DFT results

Formula & System & Theory & Remark & Energy at reaction coordinate s = 1.49 Å with respect to the initial structure [meV per 4-atom cell] & Energy at reaction coordinate s = 1.72 Å with respect to the initial structure [meV per 4-atom cell] & Energy at reaction coordinate s = 1.95 Å with respect to the initial structure [meV per 4-atom cell] \\
\hline
Janus monolayer SnGeS₂ of SnS type with Ge–S in the top sublayer and Sn–S in the bottom sublayer & homogeneous ferroelectric switching, lattice constants fixed, s the path length over all atoms & r²SCAN+rVV10 & not checked against measurements & 309.8 & 90.4 & -0.1 \\